compound & symmetry & functional & result \\
\hline
tetragonal Ba$_2$NiO$_4$ & I4/mmm & r²SCAN+U & averaged Ba self-IFC 114 N/m; averaged Ni self-IFC 233 N/m; averaged O self-IFC 97 N/m \\
CdI2-type MgI2 & P-3m1 & r²SCAN+rVV10 & averaged Mg self-IFC 57 N/m; averaged I self-IFC 57 N/m \\
tetragonal HgZnSe$_2$ & I$\bar{4}$2d & r²SCAN+rVV10 & averaged Hg self-IFC 70 N/m; averaged Zn self-IFC 98 N/m; averaged Se self-IFC 127 N/m \\
cattierite (cobalt disulfide) & - & r2SCAN meta-GGA & averaged Co self-IFC 163 N/m; averaged S self-IFC 177 N/m \\
monoclinic TlPb$_2$Cl$_5$ & P2$_1$/c & r²SCAN+rVV10 & averaged Tl self-IFC 23 N/m; averaged Pb self-IFC 59 N/m; averaged Cl self-IFC 43 N/m \\
Ga3VO7 & R3m & r2SCAN meta-GGA & averaged Ga self-IFC 294 N/m; averaged V self-IFC 859 N/m; averaged O self-IFC 269 N/m \\
CrW3S8 & P-6m2 & r²SCAN+rVV10 & averaged Cr self-IFC 261 N/m; averaged W self-IFC 450 N/m; averaged S self-IFC 212 N/m \\
trigonal LaCrSeO$_6$ & P$\bar{3}$1c & r²SCAN+U & averaged La self-IFC 151 N/m; averaged Cr self-IFC 409 N/m; averaged Se self-IFC 631 N/m; averaged O self-IFC 231 N/m \\
La3VO5(OH)3 & P21/m & r²SCAN+U & averaged La self-IFC 202 N/m; averaged V self-IFC 537 N/m; averaged O self-IFC 237 N/m; averaged H self-IFC 276 N/m \\
monoclinic SrCrP$_2$O$_7$ & P2$_1$/c & r²SCAN+U & averaged Sr self-IFC 97 N/m; averaged Cr self-IFC 215 N/m; averaged P self-IFC 1019 N/m; averaged O self-IFC 357 N/m \\
monoclinic ScSnF$_7$ & P2$_1$/c & r2SCAN meta-GGA & averaged Sc self-IFC 242 N/m; averaged Sn self-IFC 570 N/m; averaged F self-IFC 140 N/m \\
Ca2NiMnO6 & P312 & r²SCAN+U & averaged Ca self-IFC 126 N/m; averaged Ni self-IFC 577 N/m; averaged Mn self-IFC 497 N/m; averaged O self-IFC 215 N/m \\
monoclinic HgCd$_5$O$_6$ & C2/m & r2SCAN meta-GGA & averaged Hg self-IFC 114 N/m; averaged Cd self-IFC 127 N/m; averaged O self-IFC 97 N/m \\
tetragonal InGeSbO$_6$ & P4$_2$nm & r2SCAN meta-GGA & averaged In self-IFC 320 N/m; averaged Ge self-IFC 363 N/m; averaged Sb self-IFC 556 N/m; averaged O self-IFC 252 N/m \\
monoclinic PbZrO$_3$ (lead zirconate) & Cm & r2SCAN meta-GGA & averaged Pb self-IFC 95 N/m; averaged Zr self-IFC 328 N/m; averaged O self-IFC 156 N/m \\
cubic GaAl$_3$P$_4$ & P$\bar{4}$3m & r2SCAN meta-GGA & averaged Ga self-IFC 164 N/m; averaged Al self-IFC 182 N/m; averaged P self-IFC 200 N/m \\
Ruddlesden–Popper NaPrTiO$_4$ & - & r2SCAN meta-GGA & averaged Na self-IFC 36 N/m; averaged Pr self-IFC 215 N/m; averaged Ti self-IFC 485 N/m; averaged O self-IFC 189 N/m \\
tetragonal Sc$_2$CrIr$_5$B$_2$ & P4/mbm & r2SCAN meta-GGA & averaged Sc self-IFC 154 N/m; averaged Cr self-IFC 189 N/m; averaged Ir self-IFC 244 N/m; averaged B self-IFC 171 N/m \\
monoclinic CdSnSbAs & Cc & r²SCAN+rVV10 & averaged Cd self-IFC 83 N/m; averaged Sn self-IFC 147 N/m; averaged Sb self-IFC 127 N/m; averaged As self-IFC 138 N/m \\
rhombohedral MgIn$_2$TiO$_6$ & R3 & r2SCAN meta-GGA & averaged Mg self-IFC 159 N/m; averaged In self-IFC 265 N/m; averaged Ti self-IFC 331 N/m; averaged O self-IFC 198 N/m \\
trigonal NiPtGeO$_6$ & P$\bar{3}$1c & r²SCAN+U & averaged Ni self-IFC 152 N/m; averaged Pt self-IFC 742 N/m; averaged Ge self-IFC 311 N/m; averaged O self-IFC 238 N/m \\
rhombohedral BaCa(SeO$_4$)$_2$ & R$\bar{3}$ & r2SCAN meta-GGA & averaged Ba self-IFC 65 N/m; averaged Ca self-IFC 120 N/m; averaged Se self-IFC 969 N/m; averaged O self-IFC 260 N/m \\
hexagonal holmium hydroxide & - & r2SCAN meta-GGA & averaged Ho self-IFC 244 N/m; averaged O self-IFC 380 N/m; averaged H self-IFC 286 N/m \\
pyrite-type palladium diselenide & - & r2SCAN meta-GGA & averaged Pd self-IFC 85 N/m; averaged Se self-IFC 105 N/m \\
Na5Dy4Si4O16F & I-4 & r2SCAN meta-GGA & averaged Na self-IFC 46 N/m; averaged Dy self-IFC 257 N/m; averaged Si self-IFC 762 N/m; averaged O self-IFC 279 N/m; averaged F self-IFC 88 N/m \\
Pt5Se4 & P21/c & r2SCAN meta-GGA & averaged Pt self-IFC 221 N/m; averaged Se self-IFC 189 N/m \\
monoclinic KNb(PO$_4$)$_2$ & C2/c & r2SCAN meta-GGA & averaged K self-IFC 51 N/m; averaged Nb self-IFC 544 N/m; averaged P self-IFC 974 N/m; averaged O self-IFC 344 N/m \\
orthorhombic LaZnInS$_3$ & Pnma & r2SCAN meta-GGA & averaged La self-IFC 109 N/m; averaged Zn self-IFC 91 N/m; averaged In self-IFC 23 N/m; averaged S self-IFC 88 N/m \\
monoclinic FeSeS & P2$_1$/c & r2SCAN meta-GGA & averaged Fe self-IFC 264 N/m; averaged Se self-IFC 212 N/m; averaged S self-IFC 210 N/m \\
M'-lutetium tantalate & P2/c & r2SCAN meta-GGA & averaged Lu self-IFC 217 N/m; averaged Ta self-IFC 590 N/m; averaged O self-IFC 238 N/m \\
orthorhombic Y2Mo3O12 & Pbcn & r2SCAN meta-GGA & averaged Y self-IFC 217 N/m; averaged Mo self-IFC 1005 N/m; averaged O self-IFC 260 N/m \\
orthorhombic YGe & Pnma & r2SCAN meta-GGA & averaged Y self-IFC 118 N/m; averaged Ge self-IFC 104 N/m \\